DFT results

slab model of the monoclinic HfO2 (-111) surface (P21/c, free-standing, 6 cation layers), unpassivated slab, 1 Si in place of Hf per 44 Å² in-plane cell, dopants in the second cation plane from the surface by r²SCAN+rVV10 (remark: not checked against measurements) → average change in bond vectors upon doping, cation layer 1 counted from the surface near the dopants 0.11 Å, average change in bond vectors upon doping, cation layer 2 counted from the surface near the dopants 0.29 Å, average change in bond vectors upon doping, cation layer 3 counted from the surface near the dopants 0.13 Å, average change in bond vectors upon doping, cation layer 4 counted from the surface near the dopants 0.06 Å, average change in bond vectors upon doping, cation layer 5 counted from the surface near the dopants 0.03 Å, average change in bond vectors upon doping, cation layer 6 counted from the surface near the dopants 0.02 Å